DFT results

Task: estimate the HSE06 result for an O vacancy near the SiO2/4H-SiC(1-100) interface (5.5 Å into the amorphous SiO2 from interface 2, at a site bonded to 2 Si) (remark: one site in one model; shallow levels aren't counted).
Answer: q(EF = E_VBM), 4H-SiC 2 e and stable charge state at the CBM of 4H-SiC 0.00 e